| formula | space group | theory | result |
|---|---|---|---|
| ZrAs2 | Pnma | DFT (r2SCAN) | ε2 at 0.5 eV excluding the intraband (Drude) term 28; ε2 at 0.75 eV excluding the intraband (Drude) term 32; ε2 at 1 eV excluding the intraband (Drude) term 32; ε2 at 1.25 eV excluding the intraband (Drude) term 23; ε2 at 1.5 eV excluding the intraband (Drude) term 21; ε2 at 2 eV excluding the intraband (Drude) term 20 |
| hexagonal TlMg2 | P-62m | DFT (r2SCAN) | ε2 at 0.5 eV excluding the intraband (Drude) term 37; ε2 at 0.75 eV excluding the intraband (Drude) term 40; ε2 at 1 eV excluding the intraband (Drude) term 47; ε2 at 1.25 eV excluding the intraband (Drude) term 45; ε2 at 1.5 eV excluding the intraband (Drude) term 66; ε2 at 2 eV excluding the intraband (Drude) term 37 |
| hexagonal Sn4Pd6Ba | P-6m2 | DFT (r2SCAN) | ε2 at 0.5 eV excluding the intraband (Drude) term 83; ε2 at 0.75 eV excluding the intraband (Drude) term 57; ε2 at 1 eV excluding the intraband (Drude) term 43; ε2 at 1.25 eV excluding the intraband (Drude) term 25; ε2 at 1.5 eV excluding the intraband (Drude) term 14; ε2 at 2 eV excluding the intraband (Drude) term 12 |
| tetragonal Cu4Sc2As5 | I4/mmm | DFT (r2SCAN) | ε2 at 3 eV excluding the intraband (Drude) term 13; ε2 at 5 eV excluding the intraband (Drude) term 9.4 |
| Fe15Ni | Pm-3m | DFT (r2SCAN) | ε2 at 3 eV excluding the intraband (Drude) term 14; ε2 at 5 eV excluding the intraband (Drude) term 6.5 |
| orthorhombic Pt4NiV | Cmmm | DFT (r2SCAN) | ε2 at 3 eV excluding the intraband (Drude) term 16; ε2 at 5 eV excluding the intraband (Drude) term 7.1 |
| tetragonal SnCuPd2 | P4/mmm | DFT (r2SCAN) | ε2 at 0.5 eV excluding the intraband (Drude) term 37; ε2 at 0.75 eV excluding the intraband (Drude) term 22; ε2 at 1 eV excluding the intraband (Drude) term 15; ε2 at 1.25 eV excluding the intraband (Drude) term 17; ε2 at 1.5 eV excluding the intraband (Drude) term 19; ε2 at 2 eV excluding the intraband (Drude) term 17 |
| MgPdGa | Pnma | DFT (r2SCAN) | ε2 at 0.5 eV excluding the intraband (Drude) term 59; ε2 at 0.75 eV excluding the intraband (Drude) term 58; ε2 at 1 eV excluding the intraband (Drude) term 41; ε2 at 1.25 eV excluding the intraband (Drude) term 33; ε2 at 1.5 eV excluding the intraband (Drude) term 21; ε2 at 2 eV excluding the intraband (Drude) term 15 |